Calculated properties

When fcc Ar (Fm-3m) (+1.6% biaxial strain in the (111) plane, other dimensions held) is calculated with rVV10, the energy relative to the unstrained cell is 0.425 meV/atom and the mean in-plane stress, positive in tension is 0.172 GPa.
When Ca₄Se₃ (R3̄m) (+1.5% biaxial strain in (112̄0), no Poisson relaxation) is calculated with PET-OMAD-S (machine-learned potential), the energy relative to the unstrained cell is 3.276 meV/atom and the mean in-plane stress, positive in tension is 1.272 GPa.
When Pd₄Zr₂HfAs₄ (Pm) (uniaxially strained by +1.5% along [001]) is calculated with PET-MAD-S 1.6 (machine-learned potential), the energy relative to the unstrained cell is 1.789 meV/atom and the uniaxial stress, positive in tension is 2.016 GPa.
We ran MACE-MPA-0 (machine-learned potential) on alpha-quartz silicon(IV) oxide (P3₂21) (+2.4% [112̄0]/[0001] shear strain) and found that its energy relative to the unstrained cell is 1.261 meV/atom and its shear stress is 1.248 GPa.
When CoOsZr₂ (R3̄m) (-3% equibiaxial strain in (110)) is calculated with SevenNet-0 (machine-learned potential) (remark: not the ground state), the energy relative to the unstrained cell is 15.70 meV/atom and the mean in-plane stress, positive in tension is -5.167 GPa.
When PbSnTeSe (Pmm2) (-1% uniaxial strain along [100]) is calculated with PET-OMAD-S (machine-learned potential), the energy relative to the unstrained cell is 0.311 meV/atom and the uniaxial stress, positive in tension is -0.334 GPa.
We ran PET-MAD-S 1.6 (machine-learned potential) on rhombohedral lithium metaniobate (R3c) (+2.25% [0001]/[112̄0] shear strain) and found that its energy relative to the unstrained cell is 0.859 meV/atom and its shear stress is 1.198 GPa.
When α2-trititanium aluminide (-1% equibiaxial strain in (112̄0)) is calculated with MACE-MPA-0+D3(BJ) (machine-learned potential), the energy relative to the unstrained cell is 1.692 meV/atom and the mean in-plane stress, positive in tension is -1.631 GPa.
When C₆H₂Ga₂Cl₂O₄ (P1̄) (uniaxially strained by +0.8% along [100]) is calculated with r2SCAN+D3(BJ), the energy relative to the unstrained cell is 0.002 meV/atom and the uniaxial stress, positive in tension is 0.013 GPa.
We ran r2SCAN meta-GGA on Ta2O5 (C2/m) (+1.2% uniaxial strain along [100]) and found that its energy relative to the unstrained cell is 0.038 meV/atom and its uniaxial stress, positive in tension is 0.365 GPa.
We ran MACE-MPA-0 (machine-learned potential) on ordered Cd₀.₈₇₅Zn₀.₁₂₅Se₀.₁₂₅Te₀.₈₇₅ (R3m) (-1% equibiaxial strain in (0001)) and found that its energy relative to the unstrained cell is 1.472 meV/atom and its mean in-plane stress, positive in tension is -0.681 GPa.
When Y4N2STe2 (C2/m) (-0.8% uniaxial strain along [001]) is calculated with GGA-PBEsol, the energy relative to the unstrained cell is 0.165 meV/atom and the uniaxial stress, positive in tension is -0.206 GPa.
When Ti2W2Co2NiPt (Cmmm) (-1% biaxial strain in the (001) plane) is calculated with SevenNet-0 (machine-learned potential), the energy relative to the unstrained cell is 2.748 meV/atom and the mean in-plane stress, positive in tension is -3.264 GPa.
When Mn₂Ti₇ (C2/m) (+0.8% equibiaxial strain in (001)) is calculated with SevenNet-l3i5 (machine-learned potential), the energy relative to the unstrained cell is 0.875 meV/atom and the mean in-plane stress, positive in tension is 1.148 GPa.
We ran PET-OMat-S (machine-learned potential) on Sc₂PSe (Pmmn) (+1.5% biaxial strain in (001), no Poisson relaxation) and found that its energy relative to the unstrained cell is 5.579 meV/atom and its mean in-plane stress, positive in tension is 2.921 GPa.
When Cu₂BaS₂ (I4/mmm) (+5.4% [001]/[100] shear strain) is calculated with r2SCAN meta-GGA, the energy relative to the unstrained cell is 4.981 meV/atom and the shear stress is 1.518 GPa.
We ran MACE-MPA-0 (machine-learned potential) on Ti₃HfCN₂ (P1) (uniaxially strained by -1.6% along [100]) and found that its energy relative to the unstrained cell is 2.524 meV/atom and its uniaxial stress, positive in tension is -4.310 GPa.
We ran GGA-PBEsol on FeZnPb2O6 (R3) (+3% uniaxial strain along [0001]) (remark: doubtful) and found that its energy relative to the unstrained cell is 3.873 meV/atom and its uniaxial stress, positive in tension is 3.571 GPa.
When CdPb₅SeTe₅ (P3m1) (-2.4% equibiaxial strain in (0001)) is calculated with GFN1-xTB (tight binding), the energy relative to the unstrained cell is 6.710 meV/atom and the mean in-plane stress, positive in tension is -1.576 GPa.
When Pb₉Sb₈S₂₁ (C2/c) (+1.12% [100]/[010] shear strain) is calculated with r2SCAN meta-GGA, the energy relative to the unstrained cell is 0.218 meV/atom and the shear stress is 0.232 GPa.
When η2-AlCu (C2/m) (+1.5% biaxial strain in the (001) plane) is calculated with PET-OMat-S (machine-learned potential), the energy relative to the unstrained cell is 4.022 meV/atom and the mean in-plane stress, positive in tension is 2.992 GPa.
We ran PET-OMat-S (machine-learned potential) on BaSrZr2As4O16 (C2/m) (+1.2% shear strain between [010] and [001]) and found that its energy relative to the unstrained cell is 0.238 meV/atom and its shear stress is 0.368 GPa.
We ran PET-MAD-S 1.6 (machine-learned potential) on Mn₅Si₃ (P6₃/mcm) (+0.5% equibiaxial strain in (0001)) and found that its energy relative to the unstrained cell is 0.884 meV/atom and its mean in-plane stress, positive in tension is 2.587 GPa.
When ordered Cu₂NiSi₀.₅Ge₀.₅O₅ (Cm) (uniaxially strained by +1.5% along [001]) is calculated with GGA-PBEsol (remark: doubtful), the energy relative to the unstrained cell is 1.420 meV/atom and the uniaxial stress, positive in tension is 2.603 GPa.